Crystal & System & Method & Remark & Minimum bond distance r$_{min}$(N–Al) [angstrom] & Longest N–Al bond length [angstrom] & Nitrogen–carbon bond distance to the adsorbate [angstrom] \\
\hline
bare AlN(10-10) & surface N atom (bonded to 3 Al, and to C of the adsorbate; level with the adsorbate-free surface's top heavy atom) beside intact adsorbed acetic acid, coverage 1.08 per nm² & r2SCAN+rVV10 & at best metastable, as a reacted form is lower & 1.87 & 1.93 & 1.53 \\